- FeTi (space group Pm-3m, no. 221): r²SCAN + Boltzmann transport with electron-phonon scattering (remark: this method missed its lab check) phonon-limited electrical resistivity at 295 K 6.86 μΩ cm, carrier mean free path of the electrons at 295 K, as the ρλ product over the electron-phonon resistivity 31.6 nm